formula & symmetry & system & functional & μ$_e$ in the photovoltaic cell [cm² V⁻¹ s⁻¹] & hole mobility in the cell [cm² V⁻¹ s⁻¹] \\
\hline
BaSiP2 & C2/c & light: sun, lifetime: 1, gap: HSE06, bands: semilocal & AMSET (on r2SCAN's bands) & 31.1 & 2.1 \\